DFT results

Q: What does r²SCAN+rVV10//rev-vdW-DF2 give for the surface reaction CHOH(ads) → COH(ads) + H(ads) on C49-TiSi₂(021) with Si termination (lattice parameters a < c < b) (remark: not checked against measurements)?
A: The reaction energy (each species adsorbed separately) is -0.11 eV.

Q: What does rev-vdW-DF2//r²SCAN+rVV10 give for the reaction SiCl4 → SiCl3* + Cl* (opening one of the surface's Si-Si bonds) on H-passivated Si(100)-2×1 with each dimer atom bonded to one H (surface cell area 1.18 nm²) (remark: not checked against measurements; other bonds change too)?
A: The reaction energy (from the separated reactants to the adsorbed products) is -0.22 eV.

Q: What does r²SCAN+rVV10//rev-vdW-DF2 give for the reaction Al(N(CH3)2)2(CH3)* → Al(N(CH3)2)2* + CH3* on Al-terminated γ-TiAl(110) (remark: this method puts whole depositions too far uphill; the slab's lower magnetic state isn't used)?
A: The reaction energy (each species adsorbed separately) is 0.41 eV.

Q: What does RPBE//r²SCAN+rVV10 give for the etch step *TiF2 + *O + HF(g) + H2O(g) → *TiF2-F + *O-H + H2O(g) (HF splitting its H-F bond over TiF2 and O, with H2O as the proton's relay) on fluorinated anatase TiO2(101), with 5.2 terminal F and 5.2 bridging F per nm² (1.16 nm² supercell) (remark: not checked against measurements; the product is barely a minimum)?
A: The reaction energy (from the separated reactants to the adsorbed products, before desorption) is 1.03 eV and the desorption energy of the gaseous product is 0.26 eV.

Task: estimate the r²SCAN+rVV10 result for the reaction MoCp2H2 → MoH2(C5H5)* + C5H5* (MoCp2H2 = bis(cyclopentadienyl)dihydridomolybdenum) on Pt(111) (clean surface) (surface cell area 1.07 nm²) (remark: not checked against measurements; its electronic state is in doubt; the path was followed in a higher electronic state).
Answer: reaction energy (from the separated reactants to the adsorbed products) -4.01 eV

Q: What does r²SCAN+rVV10 give for the reaction [Cl]* + Ru(EtCp)2 → EtCp* + [Cl]Ru(EtCp) (Ru(EtCp)2 = bis(ethylcyclopentadienyl)ruthenium) at a full inhibitor layer of chlorotrimethylsilane (bound by SiMe3Cl → SiC3H9* + Cl*; 2.2 per nm²), less one molecule per cell, on pristine TiN(100) (surface cell area 1.78 nm²) (remark: not checked against measurements)?
A: The reaction energy (from the separated reactants to the separated products) is 2.08 eV.

Q: What does r²SCAN+rVV10//rev-vdW-DF2 give for the reaction CH2NH* → CHNH* + H* on Si-terminated CoSi2(111) (remark: not checked against measurements)?
A: The reaction energy (each species adsorbed separately) is -0.05 eV.

Q: What does r²SCAN+rVV10//rev-vdW-DF2 give for the elementary step *SiBr → *Br + *Si on Mo(321) (remark: not checked against measurements)?
A: The reaction energy (each species adsorbed separately) is -2.37 eV.

Task: estimate the optB88-vdW//r²SCAN+rVV10 result for the reaction Hf(MeCp)2Me(OMe) → C14H19HfO* + H* (by C-H scission; Hf(MeCp)2Me(OMe) = methoxo(methyl)bis(methylcyclopentadienyl)hafnium) at a full inhibitor layer of trimethoxy(propyl)silane (bound by Si(nPr)(OMe)3 → SiC5H13O2* + CH2O* + ½ H2; 2.0 per nm²) on bare W(110) (1.48 nm² cell) (remark: not checked against measurements; a product has no bond to the surface, and might desorb; the reference layer relaxed to a lower form).
Answer: reaction energy (from the separated reactants to the adsorbed products) -0.17 eV

Q: What does r²SCAN+rVV10//rev-vdW-DF2 give for CH₃N(CH₂)CHC(CH₂)O(a) → CH₂N(CH₂)CHC(CH₂)O(a) + H(a) on the Cu(111) facet (remark: not checked against measurements)?
A: The reaction energy (each species adsorbed separately) is 0.40 eV.

Task: estimate the optB88-vdW//r²SCAN+rVV10 result for the reaction pyridine → C5H4N* + H* (by C-H scission) on a-MoO₃ surface (4.1 OH nm⁻²) representing the native oxide of molybdenum (surface cell area 1.46 nm²) (remark: not checked against measurements; one patch of a glass that a learned potential made).
Answer: reaction energy (from the separated reactants to the adsorbed products) -0.85 eV

Q: What does optB88-vdW//rev-vdW-DF2 give for MoO₂(NH₂)Br* rearrangement to MoO₂(HBr)(NH)* over Mo/N-terminated β-Mo₂N(001) (remark: this method puts whole depositions too far uphill)?
A: The reaction energy (each species adsorbed separately) is 2.79 eV.